{"compound": "hydroxylated monoclinic HfO2(-111), with 2.3 terminal OH and 2.3 bridging OH per nm²", "system": "surface Hf atom (bonded to 6 O, and to N of the adsorbate; 1.8 Å below the adsorbate-free surface's top heavy atom) beside intact adsorbed NH3, coverage 0.76 per nm²", "method": "PBEsol ΔSCF on r2SCAN+rVV10 geometries", "remark": "its lab check passed, but had no case like this; its calibration, in a metal, may not carry over; less sure for a transition metal in a compound", "core-level Hf 4f7/2 binding energy (from the vacuum level of the adsorbate-free surface, calibrated to one measured line) [eV]": 21.09}